DFT results

Formula & System & Functional & Remark & Result \\
\hline
amorphous gallium zinc oxide with an atomic Ga:Zn ratio of 1:2 & O atom (bonded to 4 Zn at 1.96 to 2.03 Å), quenched structure 7, no defects & LAK on r²SCAN geometries & such values missed their lab check; a learned potential made the glass & ¹⁷O C_Q 4.93 MHz \\
Pca2_1 Hf0.5Zr0.5O2:(La,Y) with 6.25% La and 6.25% Y on the cation sublattice and 3.12% charge-compensating V_O on the O sublattice & cell and ions relaxed to zero stress, single Hf14Zr14La2Y2O62 SQS cell, single-domain state, 1 along the long axis, 3 along P measured from the fluorite phase & DFT (PBEsol) & not checked against measurements & stiffness coefficient C11 320 GPa; stiffness coefficient C22 355 GPa; stiffness coefficient C33 360 GPa; stiffness coefficient C23 130 GPa; stiffness coefficient C13 118 GPa; stiffness coefficient C12 135 GPa \\
N vacancy near the SiO2/polar-Al0.25Ga0.75N interfaces & 5.8 Å into the Al0.25Ga0.75N from interface 2, the N face, (000-1), of Al0.25Ga0.75N against SiO2, at a site bonded to 2 Al + 2 Ga, Fermi level at the VBM of Al0.25Ga0.75N, against N2 molecules & r2SCAN meta-GGA & one site in one model; includes a wider rearrangement of the stack; not checked against measurements & formation energy (q = +2) 2.18 eV; formation energy (q = +1) 2.40 eV; formation energy (q = 0) 5.09 eV; formation energy (q = -1) 8.06 eV \\
amorphous In-Ga-Zn oxide (In:Ga:Zn = 1:3:2) & O atom (bonded to 2 Ga and 1 Zn at 1.85 to 2.00 Å), defect-free, quenched sample 8 & r²SCAN with semicore states & such values missed their lab check; a learned potential made the glass & ¹⁷O C_Q 5.00 MHz \\